{"formula": "monoclinic tantalum tungsten tin sulfide (TaW2SnS8)", "sg": "Cm", "xc": "HSE06+D3(BJ)", "DOS near EF (about ±0.4 eV) [states/eV per atom]": 0.193}
{"formula": "hexagonal IrAl3 intermetallic", "sg": "P6_3/mmc", "case": "Ta_Ir defect, 25% Ta substitution", "xc": "HSE06", "DOS near EF (about ±0.4 eV) [states/eV per atom]": 0.218}
{"formula": "Mo3RuGe4", "sg": "R3", "xc": "LAK", "DOS near EF (about ±0.4 eV) [states/eV per atom]": 0.703}
{"formula": "TiRhZn", "sg": "Cmcm", "xc": "rMS-RPBEl", "DOS near EF (about ±0.4 eV) [states/eV per atom]": 0.576}
{"formula": "tetragonal magnesium yttrium silicide (Mg2YSi2)", "sg": "P4/mmm", "case": "Va_Y (q = 0) defect, simulation box of 30 atoms", "xc": "HSE06", "DOS near EF (about ±0.4 eV) [states/eV per atom]": 0.240}
{"formula": "monoclinic Sr4Ir2Cd3In intermetallic", "sg": "Cm", "xc": "HSE12s", "DOS near EF (about ±0.4 eV) [states/eV per atom]": 0.510, "formation energy referenced to the C2/m phases of Sr2IrCd2 and Sr2IrIn2 [meV/atom]": -4.948}
{"formula": "rhombohedral Sr2Ca2La4In7Sn", "sg": "R-3m", "case": "distant pair", "xc": "GAM", "DOS near EF (about ±0.4 eV) [states/eV per atom]": 0.852}
{"formula": "tetragonal TiAu2 intermetallic", "sg": "I4/mmm", "case": "W_Au defect, 1/18 substitution", "xc": "optPBE-vdW", "DOS near EF (about ±0.4 eV) [states/eV per atom]": 0.645, "near-EF spin polarization [%]": 5.38, "total magnetic moment per cell [μ_B]": 0.853, "maximum spin magnetic moment on a single atom [μ_B]": 0.307}
{"formula": "Ti6CuZn", "sg": "P4/mmm", "case": "neutral N interstitial, 32-atom cell", "xc": "BEEF-vdW", "DOS near EF (about ±0.4 eV) [states/eV per atom]": 1.277}
{"formula": "tetragonal PdCuAl2 intermetallic", "sg": "P4/mmm", "case": "Va_Pd (q = 0) defect, simulation box of 32 atoms", "xc": "r²SCAN+rVV10", "DOS near EF (about ±0.4 eV) [states/eV per atom]": 0.207}
{"formula": "tetragonal RuRhPt2Al4 intermetallic", "sg": "P4mm", "case": "Va_Al (q = 0) defect (next to 6 Al, 4 Pt and 4 Ru), simulation box of 32 atoms", "xc": "TM", "DOS near EF (about ±0.4 eV) [states/eV per atom]": 0.355}
{"formula": "Fe5CoGe6", "sg": "P2/m", "case": "Sn substituting for Ge (next to 2 Co and 4 Fe), 1 in 12", "xc": "HSE06", "DOS near EF (about ±0.4 eV) [states/eV per atom]": 0.306, "near-EF spin polarization [%]": -3.65, "total magnetic moment per cell [μ_B]": 30.77, "maximum spin magnetic moment on a single atom [μ_B]": 2.980}
{"formula": "CoSn2", "sg": "I4/mcm", "case": "Hf substituting for Co, 1 in 8", "xc": "vdW-DF3-opt1", "DOS near EF (about ±0.4 eV) [states/eV per atom]": 0.616}
{"formula": "hexagonal CaYPd6 intermetallic", "sg": "P-6m2", "xc": "r²SCAN+SOC", "DOS near EF (about ±0.4 eV) [states/eV per atom]": 0.673}
{"formula": "tetragonal BaYCuNiO5", "sg": "P4mm", "case": "O_i (q = 0) defect, simulation box of 36 atoms", "xc": "r2SCAN", "DOS near EF (about ±0.4 eV) [states/eV per atom]": 0.285}
{"formula": "trigonal tantalum niobium nitride (TaNb2N3)", "sg": "P-3m1", "case": "Va_N (q = 0) defect (site 2 of 4), simulation box of 48 atoms", "xc": "r²SCAN+SOC", "DOS near EF (about ±0.4 eV) [states/eV per atom]": 0.219}
{"formula": "Ti2PdCu2Zn2", "sg": "R-3m", "xc": "r²SCAN+D3(BJ)", "DOS near EF (about ±0.4 eV) [states/eV per atom]": 0.457, "near-EF spin polarization [%]": 1.57, "maximum spin magnetic moment on a single atom [μ_B]": 0.482}
{"formula": "trigonal Ni2Cu4Al9 intermetallic", "sg": "P-3m1", "xc": "optB88-vdW", "DOS near EF (about ±0.4 eV) [states/eV per atom]": 0.233}
{"formula": "RuN2", "sg": "Pnnm", "case": "W substituting for Ru, 1 in 8", "xc": "PBEsol", "DOS near EF (about ±0.4 eV) [states/eV per atom]": 0.371}
{"formula": "triclinic hafnium niobium carbide (HfNb5C4)", "sg": "P-1", "case": "Va_C (q = 0) defect (next to 2 Hf and 4 Nb), simulation box of 30 atoms", "xc": "rev-vdW-DF2", "DOS near EF (about ±0.4 eV) [states/eV per atom]": 0.514}
{"formula": "Ba6PdAg5", "sg": "C2/m", "case": "neutral Pd-on-Ag antisite (next to 8 Ba), 36-atom cell", "xc": "PBEsol", "DOS near EF (about ±0.4 eV) [states/eV per atom]": 0.729}
{"formula": "tetragonal Nb3In intermetallic", "sg": "P4/mmm", "case": "Va_In (q = 0) defect, simulation box of 32 atoms", "xc": "r2SCAN", "DOS near EF (about ±0.4 eV) [states/eV per atom]": 0.651}
{"formula": "monoclinic palladium nickel selenide (PdNi2Se2)", "sg": "C2/m", "case": "Al_Ni defect, 1/16 substitution", "xc": "r2SCAN", "DOS near EF (about ±0.4 eV) [states/eV per atom]": 0.668}
{"formula": "hexagonal ordered Sc1.5Al0.5N", "sg": "P6_3/mmc", "case": "Va_Al (q = 0) defect, simulation box of 48 atoms", "xc": "PBEsol", "DOS near EF (about ±0.4 eV) [states/eV per atom]": 0.393}
{"formula": "orthorhombic ordered YAs0.75Sb0.25", "sg": "Cmmm", "case": "Te_As defect (site 1 of 2), 1/12 substitution", "xc": "HSE12s", "DOS near EF (about ±0.4 eV) [states/eV per atom]": 0.105}
{"formula": "D022 TaAl3", "sg": "I4/mmm", "case": "W substituting for Ta, 1 in 9", "xc": "r²SCAN+SOC", "DOS near EF (about ±0.4 eV) [states/eV per atom]": 0.178}
{"formula": "tetragonal BaMg2Ag4 intermetallic", "sg": "I4/mmm", "case": "Ca_Mg defect, 1/8 substitution", "xc": "SG4", "DOS near EF (about ±0.4 eV) [states/eV per atom]": 0.406}
{"formula": "rhombohedral PtPd3In4 intermetallic", "sg": "R-3m", "xc": "HSEsol", "DOS near EF (about ±0.4 eV) [states/eV per atom]": 0.293}
{"formula": "tetragonal LaYAgAl intermetallic", "sg": "P4mm", "case": "In_Al defect, 1/8 substitution", "xc": "HSE03", "DOS near EF (about ±0.4 eV) [states/eV per atom]": 0.610}
{"formula": "NiAs-type TiS", "case": "Ru_Ti defect, 1/18 substitution", "xc": "OFR2", "DOS near EF (about ±0.4 eV) [states/eV per atom]": 0.686}
{"formula": "cubic BaAu4Bi intermetallic", "sg": "F-43m", "xc": "optPBE-vdW", "remark": "doubtful", "DOS near EF (about ±0.4 eV) [states/eV per atom]": 0.346}
{"formula": "triclinic Zn2GaMg intermetallic", "sg": "P-1", "xc": "HISS", "DOS near EF (about ±0.4 eV) [states/eV per atom]": 0.277}